Ti$_4$GaSiC$_2$ (space group P$\bar{6}$m2, hexagonal) | revTPSS | electronic density of states near the Fermi level (within about 0.4 eV) 0.373 states/eV per atom
HfTi$_7$N$_8$ (space group C2/m, monoclinic), Ti-site vanadium (site 4 of 4), 1 out of 21 | HSEsol (remark: doubtful: the cells may differ in a second way, such as a distortion that only some of them made, so their differences needn't come from the stated change) | electronic density of states near the Fermi level (within about 0.4 eV) 0.303 states/eV per atom
PdCu$_7$ (space group Fm$\bar{3}$m, cubic) | DFT-r2SCAN | electronic density of states near the Fermi level (within about 0.4 eV) 0.260 states/eV per atom
Ca$_2$HfZrSb$_4$ (space group P2/m, monoclinic) | DFT-HSE06 | electronic density of states near the Fermi level (within about 0.4 eV) 0.161 states/eV per atom
La$_2$Ru$_3$Ni (space group R$\bar{3}$m, rhombohedral), Hf$_\text{La}$ defect, 1 out of 8 | DFT-HSE06 | electronic density of states near the Fermi level (within about 0.4 eV) 0.470 states/eV per atom
Ba$_2$Ti$_5$O$_9$ (space group P4/mmm, tetragonal), La$_\text{Ba}$ defect, 1 out of 4 | DFT-PBEsol | electronic density of states near the Fermi level (within about 0.4 eV) 0.314 states/eV per atom
Pt$_9$Cu$_3$B$_5$ (space group P$\bar{6}$2m, hexagonal), neutral B$_\text{Pt}$ defect (3-fold site), 34-atom supercell | DFT-r2SCAN | electronic density of states near the Fermi level (within about 0.4 eV) 0.311 states/eV per atom
Ti$_2$AlO (space group P6$_3$/mmc, hexagonal), neutral Ti$_\text{Al}$ defect, 32-atom supercell | SCAN+rVV10 | electronic density of states near the Fermi level (within about 0.4 eV) 0.537 states/eV per atom